formula, space group, functional, volume [Å³/atom]
MoReC, "P63mc, #186", DFT (r2SCAN), 12